* gaseous V(NH2), name: amidovanadium: ωB97M-V//ωB97X-D3(BJ) (remark: not checked against measurements) vertical ionization potential 6.51 eV, adiabatic ionization potential 6.48 eV, vertical electron affinity EA_v 0.58 eV, adiabatic electron affinity 0.61 eV, vertical detachment energy of the anion 0.62 eV
* gaseous ZnEt2(OMe2), name: (dimethyl ether)diethylzinc: PBE0-D3(BJ)//ωB97X-D3(BJ) (remark: not checked against measurements) vertical ionization potential 7.84 eV, adiabatic ionization potential 7.16 eV
* gaseous SiH2(OEt), name: ethoxodihydridosilicon: PBE0-D3(BJ)//ωB97X-D3(BJ) (remark: not checked against measurements) vertical ionization potential 8.02 eV, adiabatic ionization potential 6.99 eV, vertical electron affinity EA_v 0.48 eV, adiabatic electron affinity 1.22 eV, vertical detachment energy of the anion 1.89 eV
* gaseous MeCHO, name: acetaldehyde: r2SCAN-D4//ωB97X-D3(BJ) (remark: this method's mean absolute error is over its lab check's limit) vertical ionization potential 9.96 eV
* gaseous Zr(NH2)2(NMe2), name: diamido(dimethylamido)zirconium: ωB97M-V//ωB97X-D3(BJ) (remark: not checked against measurements) vertical ionization potential 5.56 eV, adiabatic ionization potential 5.50 eV, adiabatic electron affinity 0.10 eV, vertical detachment energy of the anion 0.30 eV
* gaseous HfCpH, name: (cyclopentadienyl)hydridohafnium: CCSD(T)//ωB97X-D3(BJ) (remark: not checked against measurements; a ground state's spin is unsure; a structure keeps a stray imaginary mode) vertical ionization potential 6.56 eV, adiabatic ionization potential 6.24 eV, vertical electron affinity EA_v 0.47 eV, adiabatic electron affinity 0.51 eV
* gaseous FeBr, name: iron monobromide: ωB97M-V//ωB97X-D3(BJ) (remark: not checked against measurements; a ground state's spin is unsure) vertical ionization potential 7.85 eV, adiabatic ionization potential 7.71 eV, vertical electron affinity EA_v 1.78 eV, adiabatic electron affinity 1.82 eV
* gaseous Mo(CO)4(OH2), name: aquatetracarbonylmolybdenum: B2GP-PLYP-D3(BJ)//ωB97X-D3(BJ) (remark: not checked against measurements) vertical ionization potential 7.92 eV, adiabatic ionization potential 7.66 eV, adiabatic electron affinity 1.15 eV, vertical detachment energy of the anion 1.58 eV
* gaseous SiClBrI2, name: bromochlorodiiodosilane: PBE0-D3(BJ)//ωB97X-D3(BJ) vertical ionization potential 9.38 eV
* gaseous InMe2F, name: fluorodimethylindium: r2SCAN-D4//ωB97X-D3(BJ) (remark: not checked against measurements) vertical ionization potential 9.54 eV, adiabatic ionization potential 8.82 eV, adiabatic electron affinity 0.73 eV, vertical detachment energy of the anion 1.54 eV
* gaseous GaClBr2, name: dibromochlorogallium: ωB97M-V//ωB97X-D3(BJ) vertical ionization potential 11.07 eV
* gaseous RhH2F, name: fluorodihydridorhodium: CCSD(T)//ωB97X-D3(BJ) (remark: not checked against measurements; a species has a lower, rearranged form) vertical ionization potential 10.03 eV, vertical electron affinity EA_v 1.05 eV, adiabatic electron affinity 2.26 eV
* gaseous MnCl(CO)2, name: dicarbonylchloromanganese: PBE0-D3(BJ)//ωB97X-D3(BJ) (remark: not checked against measurements) vertical ionization potential 7.66 eV, adiabatic ionization potential 7.18 eV, vertical electron affinity EA_v 1.37 eV
* gaseous SiClI3, name: chlorotriiodosilane: PBE0-D3(BJ)//ωB97X-D3(BJ) vertical ionization potential 9.16 eV
* gaseous SbO(OH)2, name: dihydroxooxoantimony: B2GP-PLYP-D3(BJ)//ωB97X-D3(BJ) (remark: not checked against measurements) vertical ionization potential 10.54 eV, adiabatic ionization energy (rearranged cation) 9.25 eV, vertical electron affinity EA_v 3.07 eV, adiabatic electron affinity 3.47 eV, vertical detachment energy of the anion 3.82 eV
* gaseous AuMe(PMe3), name: methyl(trimethylphosphine)gold: ωB97M-V//ωB97X-D3(BJ) (remark: not checked against measurements) vertical ionization potential 8.11 eV, adiabatic ionization potential 7.72 eV
* gaseous TeO(OH)2, name: dihydroxooxotellurium: ωB97M-V//ωB97X-D3(BJ) (remark: not checked against measurements) vertical ionization potential 10.43 eV, adiabatic ionization potential 9.97 eV, adiabatic electron affinity 1.17 eV, vertical detachment energy of the anion 2.87 eV
* gaseous AsOBr, name: bromooxoarsenic: B2GP-PLYP-D3(BJ)//ωB97X-D3(BJ) (remark: not checked against measurements) vertical ionization potential 10.85 eV, adiabatic ionization potential 10.63 eV, vertical electron affinity EA_v 1.44 eV, adiabatic electron affinity 1.78 eV, vertical detachment energy of the anion 1.92 eV
* gaseous In(PH3), name: (phosphine)indium: r2SCAN-D4//ωB97X-D3(BJ) (remark: not checked against measurements) vertical ionization potential 5.43 eV, adiabatic ionization potential 5.35 eV, vertical electron affinity EA_v 0.41 eV, adiabatic electron affinity 0.52 eV, vertical detachment energy of the anion 0.51 eV
* gaseous Bi(NH2)2, name: diamidobismuth: r2SCAN-D4//ωB97X-D3(BJ) (remark: not checked against measurements) vertical ionization potential 6.89 eV, adiabatic ionization potential 6.57 eV, vertical electron affinity EA_v 0.48 eV, adiabatic electron affinity 1.01 eV, vertical detachment energy of the anion 1.15 eV
* gaseous Ge(O)H, name: hydridooxogermanium: CCSD(T)//ωB97X-D3(BJ) (remark: not checked against measurements) vertical ionization potential 9.74 eV, adiabatic ionization energy (rearranged cation) 5.69 eV, vertical electron affinity EA_v 2.04 eV, adiabatic electron affinity 2.21 eV, vertical detachment energy of the anion 2.31 eV
* gaseous SiO2, name: silicon dioxide: CCSD(T)//ωB97X-D3(BJ) vertical ionization potential 12.80 eV, adiabatic ionization potential 12.64 eV
* gaseous SeH(OtBu), name: (tert-butoxo)hydridoselenium: B2GP-PLYP-D3(BJ)//ωB97X-D3(BJ) (remark: not checked against measurements) vertical ionization potential 8.77 eV, adiabatic electron affinity 0.61 eV, vertical detachment energy of the anion 2.44 eV
* gaseous Mo(CO)4(SMe2), name: tetracarbonyl(dimethyl sulfide)molybdenum: PBE0-D3(BJ)//ωB97X-D3(BJ) (remark: not checked against measurements) vertical ionization potential 7.58 eV, adiabatic ionization potential 7.31 eV, vertical electron affinity EA_v 1.11 eV, adiabatic electron affinity 1.30 eV, vertical detachment energy of the anion 1.56 eV
* gaseous Ni(OH)2, name: dihydroxonickel: B2GP-PLYP-D3(BJ)//ωB97X-D3(BJ) (remark: not checked against measurements; an electronic state is unsure) vertical ionization potential 10.90 eV
* gaseous GaBr2I, name: dibromoiodogallium: r2SCAN-D4//ωB97X-D3(BJ) (remark: this method's mean absolute error is over its lab check's limit) vertical ionization potential 9.67 eV
* gaseous BH(OiPr), name: hydrido(isopropoxo)boron: CCSD(T)//ωB97X-D3(BJ) (remark: not checked against measurements) vertical ionization potential 7.63 eV, adiabatic ionization potential 5.99 eV, adiabatic electron affinity 0.17 eV, vertical detachment energy of the anion 0.44 eV
* gaseous P(SH), name: (sulfanyl)phosphorus: ωB97M-V//ωB97X-D3(BJ) (remark: not checked against measurements; a ground state's spin is unsure) vertical ionization potential 8.31 eV, adiabatic ionization potential 8.16 eV, vertical electron affinity EA_v 1.27 eV, adiabatic electron affinity 1.35 eV
* gaseous BH2(NH2), name: aminoborane: ωB97M-V//ωB97X-D3(BJ) vertical ionization potential 11.37 eV
* gaseous RuH2(CO)2, name: dicarbonyldihydridoruthenium: B2GP-PLYP-D3(BJ)//ωB97X-D3(BJ) (remark: not checked against measurements) vertical ionization potential 8.81 eV, adiabatic ionization energy (rearranged cation) 8.34 eV, vertical electron affinity EA_v 0.89 eV, adiabatic electron affinity 1.57 eV, vertical detachment energy of the anion 3.79 eV
* gaseous tBuI, name: tert-butyl iodide: ωB97M-V//ωB97X-D3(BJ) vertical ionization potential 8.94 eV, adiabatic ionization potential 8.76 eV
* gaseous CF3COOH, name: trifluoroacetic acid: ωB97M-V//ωB97X-D3(BJ) vertical ionization potential 11.90 eV, adiabatic ionization potential 11.40 eV